NiRhIrO6 in P-31c
functional: r2SCAN+U
total magnetic moment per atom: 0.22 μB/atom

Sc4BiAsTe2 in P2/m
functional: DFT (r2SCAN)
density of states at the Fermi level with spin-orbit coupling: 0.54 per eV per atom

Rb3K2PuO6 in C2/m
functional: r2SCAN shifted to the HSE06 gap
refractive index along the a axis at 589 nm: 1.94
refractive index nb at 589 nm: 1.94
refractive index along c* at a wavelength of 589 nm: 1.96

HfZrFeIr in F-43m
functional: DFT (r2SCAN)
reflectivity (450 nm): 50 %
reflectivity (550 nm): 47 %
reflectivity (633 nm): 50 %
reflectivity (650 nm): 51 %

VNi4Ir in C2/m
functional: DFT (r2SCAN)
second-order elastic constant C11: 421 GPa
second-order elastic constant C12: 171 GPa
second-order elastic constant C13: 149 GPa
second-order elastic constant C22: 430 GPa
second-order elastic constant C23: 133 GPa
second-order elastic constant C33: 455 GPa

Rb2Sr2NpO6 in C2/m
functional: r2SCAN+U
Np–O nearest-neighbor distance: 2.08 Å
Sr–O nearest-neighbor distance: 2.49 Å
Rb–O nearest-neighbor distance: 2.88 Å

FeVO4 (iron vanadate) in P-1
functional: r2SCAN+U+rVV10
second-order elastic constant C24: 0.1 GPa
second-order elastic constant C25: -5.4 GPa
second-order elastic constant C26: -23.1 GPa
second-order elastic constant C34: 0.1 GPa
second-order elastic constant C35: -23.8 GPa
second-order elastic constant C36: -18.4 GPa

BaRuIn3 in Pm-3m
functional: DFT (r2SCAN)
remark: metallic, and in good metals electrons carry most of the heat
B/G: 2.00
speed of longitudinal sound waves: 3.98 km/s
transverse acoustic velocity: 2.18 km/s
average sound speed v_avg: 2.43 km/s
Debye temperature TD: 239 K
minimum lattice thermal conductivity: 0.50 W/(m·K)